Calculations on Zr4AgGa (#97) with r2SCAN meta-GGA yield a cell parameter a of 6.942 Å, a lattice parameter c of 5.174 Å, a ρ_calc of 7.225 g/cc, an average nearest-neighbour interatomic distance of 2.821 Å, a minimum distance from Ag to its nearest neighbors of 2.587 Å and a first-shell Ag bond distance (max.) of 2.938 Å.
With r2SCAN meta-GGA, we obtain for Pb7SnS8 (#225) a cell parameter a of 11.91 Å, a ρ_calc of 7.175 g/cc and an average nearest-neighbour interatomic distance of 2.966 Å.
With r2SCAN meta-GGA, we obtain for NiAs-type ScTe a cell parameter a of 4.160 Å, a lattice parameter c of 6.864 Å, a ρ_calc of 5.572 g/cc, an average nearest-neighbour interatomic distance of 2.952 Å and a shortest Sc nearest-neighbor distance of 2.952 Å. When ScTe (P63/mmc) is measured, a = 4.12, c = 6.748 Å (NiAs type) and the density is 5.65 g/cm³ (hexagonal, 298 K).
Calculations on CoPd3 (#123) with DFT (PBEsol) yield a cell parameter a of 2.696 Å, a lattice parameter c of 7.512 Å, a ρ_calc of 11.50 g/cc, an average nearest-neighbour interatomic distance of 2.608 Å, a minimum distance from Co to its nearest neighbors of 2.578 Å and a first-shell Co bond distance (max.) of 2.696 Å.
With DFT (PBEsol), we obtain for Ti2WIn (#123) a cell parameter a of 3.265 Å, a lattice parameter c of 6.373 Å, a ρ_calc of 9.639 g/cc and an average nearest-neighbour interatomic distance of 2.758 Å.
Calculations on Ba4N2HBr (#166) (-0.75% biaxial strain in the (0001) plane) with r2SCAN meta-GGA yield a cell parameter a of 4.046 Å, a lattice parameter c of 44.68 Å, a ρ_calc of 5.177 g/cc, an average nearest-neighbour interatomic distance of 2.886 Å, a minimum distance from Br to its nearest neighbors of 3.445 Å and a first-shell Br bond distance (max.) of 3.445 Å.
Calculations on Nb6C2ON3 (#8) with r2SCAN meta-GGA yield a cell parameter a of 10.56 Å, a lattice parameter b of 5.858 Å, a lattice parameter c of 5.206 Å, a ρ_calc of 7.556 g/cc, an average nearest-neighbour interatomic distance of 2.088 Å and a β (conventional cell) of 119.2 deg.
With r2SCAN meta-GGA, we obtain for In3AlP3As (#38) (+1.2% biaxial strain in the (010) plane) a cell parameter a of 4.190 Å, a lattice parameter b of 8.193 Å, a lattice parameter c of 11.83 Å, a ρ_calc of 4.410 g/cc, an average nearest-neighbour interatomic distance of 2.482 Å and a minimum distance from Al to its nearest neighbors of 2.397 Å.